Simulation summary

| Compound | Symmetry | System | Theory | Mean atomic volume [Å3/atom] |
|---|---|---|---|---|
| MgAl10O16 | R3m | -0.8% axial strain in the [1-100] direction | GGA-PBEsol | 9.3 |